{"compound": "SrIr2Si2", "space_group": "I4/mmm", "method": "revTPSS", "volume [Å³/atom]": 17.4}
{"compound": "Li6Hg3Tl", "space_group": "P21/m", "method": "r2SCAN meta-GGA", "volume [Å³/atom]": 18.0}